crystal  symmetry  case  theory  remark  result
OsTi3  Immm, orthorhombic  -  HSE06 hybrid DFT  without LO-TO splitting  top optical phonon 291 cm⁻¹
trigonal BaSi2  -  (0001)-plane biaxial strain: +1.5%, cell clamped out of plane  r2SCAN+D3(BJ)  -  density of states within about 0.2 eV of the Fermi level 0.311 states/eV per atom; mean Fermi velocity 5.740 10⁵ m/s; energy relative to the unstrained cell 5.387 meV/atom; mean in-plane stress, positive in tension 2.176 GPa
Ba4Se3Te  I4/mmm  +1% uniaxial strain along [110], other dimensions held  r2SCAN meta-GGA  -  energy relative to the unstrained cell 0.738 meV/atom; uniaxial stress, positive in tension 0.608 GPa
MgNa2S4Zr  P2/m, monoclinic  -  WC  doubtful: it includes the strain energy of another functional's geometry  energy of formation -1.5 eV per atom